Compound & Symmetry & System & Method & Remark & Electron effective mass m* [m_0] \\
\hline
ordered AlP$_{0.4}$As$_{0.4}$Sb$_{0.2}$ & Cm, No. 8 & - & r2SCAN meta-GGA & doubtful & 0.33 \\
ordered K$_{0.25}$Na$_{1.75}$O & P3m1, No. 156 & - & DFT (PBEsol) & - & 0.28 \\
LuTaO$_4$ & C2/m, No. 12 & - & r2SCAN meta-GGA & - & 1.05 \\
lithium niobate-type ZnGeO$_3$ & - & - & r2SCAN meta-GGA & - & 0.25 \\
CaAlAsO & P63mc & - & DFT (PBEsol) & - & 0.31 \\
BeZn$_2$Te$_2$Se & Cm, No. 8 & - & r2SCAN meta-GGA & - & 0.18 \\
K$_2$PtI$_4$ & P4/mmm, No. 123 & - & TPSS & - & 0.58 \\
NaPbIrH$_6$ & F$\bar{4}$3m, No. 216 & - & HSE06 hybrid DFT & - & 0.49 \\
Ba$_2$Sr$_4$Te$_5$S & P$\bar{1}$, No. 2 & - & GAM & doubtful & 0.42 \\
YAgSe$_2$ & P2/m, No. 10 & - & WC & doubtful & 0.51 \\
Hg$_3$Zn$_3$S$_4$Te$_2$ & Cm, No. 8 & - & r2SCAN meta-GGA & - & 0.07 \\
ordered Ga$_{0.8}$Al$_{0.2}$P$_{0.6}$As$_{0.4}$ & F222, No. 22 & - & DFT (PBEsol) & doubtful: it relaxed to a cell whose proportions differ from the given one's by over 8% & 0.31 \\
Cs$_2$La$_2$SnPbF$_{12}$ & P3, No. 143 & - & vdW-DF-cx & - & 0.99 \\
CsAu$_2$P & Cmcm, No. 63 & - & N12 & doubtful & 0.23 \\
Ba$_2$Y$_2$O$_5$ & C2/m, No. 12 & - & HLE17 & - & 0.78 \\
Ca$_3$MgNb$_2$N$_6$ & P1, No. 1 & - & MS1 & doubtful: this method may have relaxed the cell to another structure than the given one & 2.04 \\
SrBeAsH & P3m1 & - & DFT-LDA & - & 0.67 \\
HfSn$_3$S$_5$Se$_3$ & Pm, No. 6 & free-standing 2D crystal, 2 layers & r2SCAN+rVV10+SOC & - & 0.34 \\
InMnF$_3$ & Ama2, No. 40 & - & HSEsol & not the ground state & 0.57 \\
CdSnSCl2 & Cmcm & two-dimensional structure, 2-layer & HSE12s & - & 0.48 \\
PbSnTe$_2$ & Amm2, No. 38 & free-standing 2D crystal, 3 layers & DFT-LDA & - & 0.10 \\
CsTaAsPO8 & Cm & - & DFT-LDA & doubtful & 1.23 \\
SnGeSTe & Pm & - & rev-vdW-DF2 & doubtful & 0.27 \\
Ge5Si & P21 & - & r2SCAN meta-GGA & - & 0.14 \\